{"formula": "SrAg2", "sg": "Imma", "case": "Zr substituting for Sr, 1 in 8", "xc": "DFT (r2SCAN)", "lattice parameter a [Å]": 4.795, "b-axis length [Å]": 7.614, "unit cell dimension c [Å]": 8.143, "average of the 16 shortest interatomic distances from the doping site [Å]": 3.454, "relative change in mean atomic volume [%]": -3.117}
{"formula": "Cr2WNbN2", "sg": "No. 129", "xc": "DFT (PBE)", "lattice parameter a [Å]": 2.998, "unit cell dimension c [Å]": 14.67, "crystal density [g/cm3]": 10.29, "average nearest-neighbor distance [Å]": 2.065, "minimum interatomic distance [Å]": 1.979}
{"formula": "CsCl-type AlRu", "case": "indium substitutional on aluminum (In_Al), substituted fraction x = 1/16", "xc": "DFT (PBEsol)", "lattice parameter a [Å]": 2.991, "average of the 8 shortest interatomic distances from the doping site [Å]": 2.640, "relative change in mean atomic volume [%]": 1.518}
{"formula": "MoSeTe", "sg": "No. 187", "case": "vanadium substitutional on molybdenum (next to 6 Se), substituted fraction x = 1/8", "xc": "rev-vdW-DF2", "lattice parameter a [Å]": 3.423, "unit cell dimension c [Å]": 13.39, "average of the 6 shortest interatomic distances from the doping site [Å]": 2.516, "relative change in mean atomic volume [%]": -0.795}
{"formula": "D019 GaFe3", "xc": "DFT (PBEsol)", "lattice parameter a [Å]": 5.094, "unit cell dimension c [Å]": 4.110}
{"formula": "ordered In0.5Al0.5Sb", "sg": "No. 156", "case": "germanium substitutional on aluminum (Ge_Al), 1-in-9 doping, with -1% equibiaxial strain parallel to (0001)", "xc": "DFT (PBEsol)", "lattice parameter a [Å]": 4.425, "unit cell dimension c [Å]": 7.407, "average of the 4 shortest interatomic distances from the doping site [Å]": 2.733, "relative change in mean atomic volume [%]": 0.166}
{"formula": "NiPtV", "sg": "No. 44", "xc": "DFT (PBE)", "lattice parameter a [Å]": 2.689, "b-axis length [Å]": 3.657, "unit cell dimension c [Å]": 8.026, "crystal density [g/cm3]": 12.82, "average nearest-neighbor distance [Å]": 2.606, "minimum interatomic distance [Å]": 2.594}
{"formula": "GeBiSbTe4", "sg": "R3m", "xc": "rev-vdW-DF2", "lattice parameter a [Å]": 4.326, "unit cell dimension c [Å]": 41.17}
{"formula": "cubic BaSnO3", "sg": "Pm-3m", "case": "K substituting for Ba, 1 in 8", "xc": "DFT (PBE)", "lattice parameter a [Å]": 4.180, "average of the 12 shortest interatomic distances from the doping site [Å]": 3.012, "relative change in mean atomic volume [%]": -0.144}
{"formula": "Na5AuO2S", "sg": "P4/mmm", "case": "Pb substituting for Au, 1 in 4", "xc": "DFT (PBE)", "lattice parameter a [Å]": 4.603, "unit cell dimension c [Å]": 8.569, "average of the 2 shortest interatomic distances from the doping site [Å]": 2.234, "relative change in mean atomic volume [%]": 0.301}
{"formula": "La2SnS5", "sg": "Pbam", "xc": "DFT (PBE)", "lattice parameter a [Å]": 7.944, "b-axis length [Å]": 11.36, "unit cell dimension c [Å]": 4.045, "crystal density [g/cm3]": 5.064, "average nearest-neighbor distance [Å]": 2.697, "minimum interatomic distance [Å]": 2.580}
{"formula": "Al4CuRu", "sg": "No. 97", "xc": "DFT (r2SCAN)", "lattice parameter a [Å]": 5.940, "unit cell dimension c [Å]": 5.153, "crystal density [g/cm3]": 4.979, "average nearest-neighbor distance [Å]": 2.537, "minimum interatomic distance [Å]": 2.537}